When orthorhombic Li2Cu2O3 in Immm is calculated with DFT-r2SCAN, the volume is 10.8 Å³/atom.
We ran DFT-r2SCAN on orthorhombic K2CrS2 in Immm and found that its volume is 25.1 Å³/atom.
When hexagonal YCo2C2 in P63/mmc is calculated with DFT-r2SCAN, the shear modulus is 111 GPa and the Young's modulus is 284 GPa.
We ran DFT-r2SCAN on tetragonal Mn3Rh4Sb in I4/mmm and found that its largest atomic moment is 3.97 μB, its magnetisation is 1.40 T, its size of the spin polarisation at Fermi level is 71 % and its lead of parallel spins over the best other order is 24.7 meV per magnetic atom.
When KMgBrCl2 in P4/mmm is calculated with DFT-r2SCAN, the density is 2.70 g/cm³ and the energy above competing phases is 37 meV/atom.
When monoclinic TlInSb2O8 in C2 is calculated with r2SCAN+rVV10, the net moment is 0.00 μB/atom.
When tetragonal NaGdTiO4 in P4/nmm is calculated with DFT-PBE, the volume is 12.9 Å³/atom.
We ran r2SCAN+U on monoclinic FeHfO3 in Cc and found that its net moment is 0.00 μB/atom.
We ran AFQMC on cohesion (with the RPA's size correction) on vacancy-ordered double perovskite cesium tellurium bromide in Fm-3m and found that its cohesive energy by AFQMC is 2.61 eV per atom and its share of the cohesive energy that comes from correlation is 49 %.
When rhombohedral RbPd2Tl in R-3m is calculated with DFT-r2SCAN, the energy of formation is -0.20 eV/atom.
We ran DFT-r2SCAN on monoclinic B5C2 in C2 and found that its density is 2.70 g/cm³, its energy above competing phases is 59 meV/atom and its cohesive energy is 6.65 eV/atom.
We ran DFT-r2SCAN on Ag2PdBr6 in Fddd and found that its energy of formation is -0.38 eV/atom.